At the BEEF-vdW level, the (11-20) face of O3-sodium titanium disulfide (film 3.5 angstroms in thickness) (remark: doubtful: it includes the strain energy of another functional's geometry) shows a surface formation energy of 0.46 J/m^2.